Calculated properties

tetragonal AlAu₂Ru₂Ti₂ (I4/mmm) by DFT-r2SCAN => mass per unit volume 11.26 g/cm3, energy relative to competing phases 13 meV atom⁻¹, E_coh per atom 5.30 eV atom⁻¹, total DOS at the Fermi energy 0.32 per eV per atom
LiMg14Ni4MoO20 (P21/m), (001) surface, on: cation by r2SCAN+U => E_ads (CO, metal/metalloid ion site) -1.20 eV, E_ads (H₂O, metal/metalloid ion site) -0.85 eV, adsorption energy difference (CO minus H₂O) at a metal or metalloid cation site -0.35 eV
cubic germanium(IV) sulfide (Fd3̄m) by r2SCAN+rVV10 => calculated band gap 0.51 eV; vs observed: GeS2 (amorphous): optical gap 3.15 eV
rhombohedral Rh₃YSi₇ (R3̄c) by DFT-r2SCAN => heat of formation -0.70 eV atom⁻¹